Sn2SiGe3 (space group P3m1), neutral Sn-on-Si antisite, 24-atom cell / GGA-PBE / mean density of states in a window of roughly ±0.4 eV centred on EF 0.075 states/eV per atom
Al2CoCu (space group #123) / r²SCAN / mean density of states in a window of roughly ±0.4 eV centred on EF 0.416 states/eV per atom
Mo (space group #229), Hf substitutional (Hf(Mo)), 1 in every 32 substituted / LDA / mean density of states in a window of roughly ±0.4 eV centred on EF 0.580 states/eV per atom
Ag2Sr (space group #74), Hf substitutional on Sr (Hf(Sr)), 1 in every 8 substituted / optB88-vdW / mean density of states in a window of roughly ±0.4 eV centred on EF 0.519 states/eV per atom
CHf2N (space group #12), neutral vacant Hf site (Va(Hf)) (site 1 of 3), 24-atom supercell / r²SCAN / mean density of states in a window of roughly ±0.4 eV centred on EF 0.267 states/eV per atom
BiLi2Mg (space group #123), Pb substitutional on Bi (Pb(Bi)), 1 in every 8 substituted / r²SCAN (remark: doubtful) / mean density of states in a window of roughly ±0.4 eV centred on EF 0.259 states/eV per atom
bcc Fe (space group Im-3m) / r²SCAN / mean density of states in a window of roughly ±0.4 eV centred on EF 0.766 states/eV per atom / spin polarisation of the electronic states near the Fermi level -64.43 % / largest on-site spin moment 2.692 μB; vs measured: ordered moment 2.18 μB (for Fe, net of 3d and 4s parts, neutron diffraction)
CCrNW (space group #25), vanadium substitutional on Cr, 12.5% V doping / LDA / mean density of states in a window of roughly ±0.4 eV centred on EF 0.381 states/eV per atom
BaNb2O6Sr (space group #123), neutral vacant Nb site (Va(Nb)), 30-atom supercell / GGA-PBEsol / mean density of states in a window of roughly ±0.4 eV centred on EF 0.107 states/eV per atom
Cu2Y (space group #74) / r²SCAN / mean density of states in a window of roughly ±0.4 eV centred on EF 0.611 states/eV per atom
Ti2MoAl (space group Fm-3m) / LDA (VWN) (remark: doubtful: the average over energy may be far from the value at the Fermi level itself, and can even change the other way) / mean density of states in a window of roughly ±0.4 eV centred on EF 0.688 states/eV per atom
GeSiTi2 (space group #12), As substitutional on Si (As(Si)), 14.3% As doping / LDA / mean density of states in a window of roughly ±0.4 eV centred on EF 0.622 states/eV per atom